Simulation summary

Calculations on Al_Ga (q = 0) in Sc₃GaAl₂N₆ [P3̄m1] (48-atom simulation cell) with N12 yield a calculated widest gap near the Fermi level of 0.794 eV and a calculated gap between filled and empty levels of 0.794 eV. Calculations on the (010) surface of La3NiSi3 [Imm2] (10.8 Å film) with r2SCAN yield a work function of 3.59 eV. Calculations on the (010) surface of NbPtSi [Pnma] (9.5 Å film) with r²SCAN+SOC yield a density of states within about 0.2 eV of the Fermi level of 0.653 states/eV per atom. Calculations on Sc2IrRu3As4 [C222] with PBEsol yield a density of states within about 0.4 eV of the Fermi level of 0.463 states/eV per atom. Calculations on Cd_Ga (next to 6 Ga and 6 Ti) in Ti₃TaGa₂N₂ [P3m1] (substitution level 1/8) with HSE06 yield a density of states within about 0.4 eV of the Fermi level of 0.354 states/eV per atom. Calculations on a (010) slab of CoMnS₃ [P2₁/m] (8.2 Å thick film) with HSE06 yield a calculated band gap of 0.00 eV. With revTPSS, we obtain for V_Si (q = 0) (5-fold site) in MgNiSi₃ [I4mm] (pure-element reservoirs, 25-atom supercell) (remark: doubtful: it includes the strain energy of another functional's geometry) a formation energy of 1.55 eV. Calculations on Co5Pt4 [I4/mmm] with MEAM (force field) yield a lowest optical phonon at the zone centre (negative if imaginary) of 103.2 cm⁻¹. With r2SCAN, we obtain for Nb7Mo5 [Cmmm] a lattice constant a of 6.483 Å, a lattice constant b of 19.43 Å and a lattice constant c of 3.221 Å. With HSE06, we obtain for Pd_Zn (q = 0) in BaPdZnAl [R3m] (32-atom simulation cell) a density of states within about 0.4 eV of the Fermi level of 0.531 states/eV per atom. With MS-B86bl, we obtain for TiTa₆Nb₂ [P3̄m1] a density of states within about 0.4 eV of the Fermi level of 1.379 states/eV per atom. With WC, we obtain for a (101) slab of HfTiSi [P4/nmm] (9.9 Å thick film) (remark: doubtful: it includes the strain energy of another functional's geometry) a surface energy of 2.74 J/m². With r2SCAN, we obtain for the (110) surface of Sc2CuS [Cmcm] (10.5 Å film) a work function of 2.96 eV. Calculations on a (100) slab of Mn₂Fe₅Co [I4mm] (3.9 Å thick film) with HSE06 (remark: doubtful: it includes the strain energy of another functional's geometry) yield a surface energy of 1.60 J/m². Calculations on Y₈C₃N [R3̄m] with HSE06 yield a bulk modulus of 75 GPa. Calculations on the (010) surface of CsHgFCl2 [P21/m] (6.7 Å film) with HSE06 (remark: doubtful: the cells may differ in a second way, such as a distortion that only some of them made, so their differences needn't come from the stated change) yield an ionization potential of 7.03 eV. With EAM (force field), we obtain for FeCo₃Pd₃ [Imm2] a shear modulus (Hill average) of 53.15 GPa, a Young's modulus (Hill average) of 145.3 GPa, a Poisson's ratio (Hill average) of 0.367, a longitudinal speed of sound in a polycrystal of 4.997 km/s, a transverse speed of sound in a polycrystal of 2.293 km/s and an elastic Debye temperature of 327.6 K. With PBEsol, we obtain for a (110) slab of VW₃Cr₄ [P4/mmm] (6.3 Å thick film) a surface energy of 3.57 J/m². With r2SCAN, we obtain for a (100) slab of Ag₃Sn [I4/mmm] (8.4 Å thick film) a surface energy of 0.82 J/m². With HSE06, we obtain for a (001) slab of CoPt₄Cu₅ [P1̄] (11.3 Å thick film) a work function of 5.00 eV. With r²SCAN+SOC, we obtain for Tl_In (site 1 of 2) in BaIn₂O₄ [P2₁/m] (substitution level 1/8) a substitution energy of 2.72 eV. Calculations on Zr₂Ta₃Ir [P6₃/mmc] with r2SCAN yield a lattice constant a of 5.566 Å, a lattice constant c of 8.644 Å, a density of 13.14 g/cm³, a mean distance to the nearest neighbour of 2.838 Å and a shortest distance between two atoms of 2.704 Å. With r2SCAN, we obtain for Pt_Al in α-alumina (substitution level 1/16) (remark: doubtful) a substitution energy of 9.66 eV. With r2SCAN, we obtain for a neutral O vacancy in SnSiO3 [R-3] (30-atom cell, from the pure elements) a formation energy of 5.84 eV. With TASK, we obtain for a (11-20) film of CdInPSe (~8 Å thick, indexed on the ordered crystal's axes) an ionization potential of 5.77 eV. With r2SCAN, we obtain for W_Ti (q = 0) in TiTaW₂ [P4mm] (32-atom simulation cell) a density of states within about 0.4 eV of the Fermi level of 0.971 states/eV per atom. Calculations on Ca₃Mg₄Y₂ [P3̄m1] with PET-OMAD-S (machine-learned potential) yield an elastic constant C44 of 14.00 GPa, a Poisson's ratio (Hill average) of 0.279, a longitudinal speed of sound in a polycrystal of 4.485 km/s, a transverse speed of sound in a polycrystal of 2.485 km/s and an elastic Debye temperature of 267.1 K. With PBEsol, we obtain for NaLi₅O₆ [R32] a volume of 9.2 Å³ per atom. With r2SCAN, we obtain for O_N in Sr₄CaB₃N₆ [Im3̄m] (substitution level 1/12) a density of states within about 0.4 eV of the Fermi level of 0.134 states/eV per atom. Calculations on Au_Cu in YNi₃Cu₂ [P6/mmm] (substitution level 1/12) with HSEsol yield a density of states within about 0.4 eV of the Fermi level of 0.407 states/eV per atom. Calculations on TaPt [P4/nmm] with PBEsol yield a formation energy of -0.62 eV per atom. With LAK, we obtain for SrCaTa₂N₂O₄ [Pm] (remark: doubtful: it includes the strain energy of another functional's geometry) an energy of mixing from SrTaNO2 and CaTaNO2 in the Pmc21 structure of 8.878 meV/atom.